Compound & Symmetry & System & Theory & Result \\
\hline
tetragonal TiV$_{5}$Au$_{2}$ & P-4m2, No. 115 & - & DFT-r2SCAN & cell volume per atom 14.9 Å^3/atom \\
tetragonal Cs$_{4}$IO$_{5}$ & I4, No. 79 & - & r²SCAN+rVV10 shifted to the HSE06 gap & zero-frequency electronic refractive index 1.83; ε$_{inf}$ 3.34; 589 nm refractive index 1.87; zero-frequency electronic birefringence Δn(0) 0.115; birefringence Δn at 589 nm 0.142; direct optical absorption onset E$_{onset}$ at 1 μm⁻¹ 3.01 eV \\
orthorhombic LuAu$_{3}$ & Pmmn, No. 59 & - & DFT-r2SCAN & enthalpy of formation -0.74 eV per atom \\
hexagonal Ca$_{2}$PtSi$_{3}$ & P6/mmm, No. 191 & - & DFT-r2SCAN & compression modulus 82 GPa \\
Rh2Cm5O12 & C2/m & - & DFT-r2SCAN & plasma energy 0.92 eV; rms Fermi velocity ⟨v_F²⟩^(1/2) 1.10 ×10⁵ m/s; λ × ρ$_{0}$ 69.3 ×10⁻¹⁶ Ω m²; minimum plasma frequency 0.66 eV; ħω_p (max) 1.21 eV; electrical resistivity times electron mean free path (ρ·λ) for transport along the best axis 42.3 ×10⁻¹⁶ Ω m² \\
rhombohedral Sr$_{3}$Pt$_{7}$Cu$_{2}$ & R-3m, No. 166 & - & DFT-r2SCAN & D(E$_{F}$) 0.49 per eV per atom \\
triclinic Au$_{8}$In$_{2}$Bi & P-1, No. 2 & - & DFT-r2SCAN & electronic density of states N(E$_{F}$) with SO coupling 0.30 per eV per atom \\
K6HgSe4 & P63mc & - & r²SCAN+rVV10 & electron density-of-states effective mass 0.32 m_0; CB effective density of states at 300 K 4.5e+18 cm^-3; splitting between the lowest and second-lowest conduction bands 0.96 eV; valence-band hole effective mass 2.1 m_0; valence band DOS mass 2.6 m_0; effective DOS N$_{v}$ (T = 300 K) 1.1e+20 cm^-3 \\
Ca2AcRuO6 & Pc & - & r²SCAN shifted to the HSE06 gap & zero-frequency electronic refractive index 2.19; ε$_{inf}$ 4.80; 589 nm refractive index 2.31; zero-frequency electronic birefringence Δn(0) 0.028; birefringence Δn at 589 nm 0.042; Abbe's number 10 \\
orthorhombic Mg$_{2}$Ag$_{5}$Ga & Pbam, No. 55 & - & DFT-r2SCAN & 450 nm reflectance 72 %; 550 nm reflectance 78 %; 633 nm reflectance 77 %; 650 nm reflectance 77 % \\
Y12Pd5In & Immm & - & DFT-r2SCAN & average Y Bader charge 1.16 e; average Pd Bader charge -2.27 e; average In Bader charge -2.57 e \\
trigonal NaTl$_{2}$AlBr$_{6}$ & P-3m1, No. 164 & - & r²SCAN+rVV10 shifted to the HSE06 gap & ordinary index n$_{o}$ at 589 nm (E ⊥ c) 2.01; index of refraction along c at a wavelength of 589 nm 1.95 \\
monoclinic Sc$_{2}$(TeO$_{3}$)$_{3}$ & P2$_{1}$/c, No. 14 & - & DFT-r2SCAN & Sc 3d orbital occupancy per atom 1.1; centroid of the occupied Sc 3d PDOS (E$_{VBM}$ = 0) -3.01 eV; Te 5s orbital occupancy per atom 1.3; centroid of the occupied Te 5s PDOS (E$_{VBM}$ = 0) -7.81 eV; Te 5p orbital occupancy per atom 1.9; centroid of the occupied Te 5p PDOS (E$_{VBM}$ = 0) -4.06 eV \\
CaAuGa5 & P4/mmm & - & DFT-r2SCAN & D(E$_{F}$) 0.36 per eV per atom \\
orthorhombic RbAuNpS$_{3}$ & Cmcm, No. 63 & Np-237 Moessbauer spectrometry & r²SCAN+rVV10 & δ(Np) relative to NpAl$_{2}$ 2 mm/s \\
MgAl2Se4 & I-4 & - & r²SCAN+rVV10 & electron effective mass 0.41 m_0 \\